First-principles data

r²SCAN molecular dynamics predicts that the recoil ejection of GeHSiF3 from the surface of Si0.5Ge0.5(100)-(2×1), with one H on each dimer atom, then modified (added HF: 3.3 per nm²) (kick along the outward normal to the group GeHSiF3 as a whole, which has 2 Ge-Ge bonds to the surface and whose Ge lies 3.13 Å below the highest atom, 1.22 nm² cell at 0 K, one trajectory after a recoil of 6.279 eV) has a force pulling the GeHSiF3 back (at 19.3 fs) of 2.54 eV/Å, a force pulling the GeHSiF3 back (at 40.3 fs) of 2.99 eV/Å, a force pulling the GeHSiF3 back (at 64.3 fs) of 2.84 eV/Å, a force pulling the GeHSiF3 back (at 95.8 fs) of 2.15 eV/Å, a force pulling the GeHSiF3 back (at 143.8 fs) of 1.41 eV/Å and a force pulling the GeHSiF3 back (at 224.8 fs) of 0.05 eV/Å.